Computed values

compound  symmetry  case  method  result
Cu3MgZn2  #194  -  HSE06 hybrid DFT  computed VBM–CBM gap 0.00 eV
Co3Ga2  P4/mmm  (110) surface, 5.9 Å film  PET-OMat-S (machine-learned potential)  surface energy per unit area 1.51 J/m^2